Simulation summary

Calculations on an O atom (bonded to 3 Ga; 3.64 Å from the defect) at interstitial H (charge -1; as H on metal; nearest metals Ga at 1.7 Å, Ga at 2.0 Å, Ga at 2.5 Å, Zn at 2.9 Å and Ga at 3.1 Å) in amorphous Ga-Zn mixed oxide with a molar Ga-to-Zn ratio of 5:1 with HSE06 on r2SCAN geometries (remark: such values missed their lab check; a learned potential made the glass; usually not the lowest form at this charge) yield a C_Q(¹⁷O) of 4.80 MHz.
With HSE06 on r2SCAN geometries, we obtain for an O atom (bonded to 2 In and 1 Ga; to 2 In, 1 Ga and 1 Zn without the defect; 3.52 Å from the defect) at an O vacancy (charge +2; the missing O was bonded to 1 In and 3 Zn; nearest metals In at 2.0 Å, Zn at 2.0 Å, Zn at 2.3 Å, Zn at 3.1 Å and Zn at 3.2 Å) in a-InGaZnO4 (low density, 4.75 g/cc) (remark: such values missed their lab check; a learned potential made the glass) a C_Q(¹⁷O) of 4.90 MHz.